Calculated properties

Formula  Symmetry  Case  Method  Remark  Generalized coordinate change ΔQ, charge states +4/+3 [amu^½ Å]  Maximum atomic displacement between charge states +4 and +3 [Å]
monoclinic HfO2  P21/c  Se on O's site, on the O site with 4 Hf neighbours at a mean 2.20 Å, net spin 0 μB at charge +4 and 1 μB at charge +3, in a metastable form at charge +3  HSE06 hybrid DFT  it has rearranged away from the named sites; one charge is never the lowest (negative U)  4.29  0.35